Q: What does r2SCAN with semicore states give for a Ga atom (bonded to 4 O at 1.82 to 1.89 Å) (the 2nd highest in coupling of 3 such) in amorphous InGaZnO4 (cooled at 270 K/ps) (defect-free, quenched sample 6) (remark: such values missed their lab check; a learned potential made the glass)?
A: The ⁷¹Ga QCC (C_Q) is 20.2 MHz.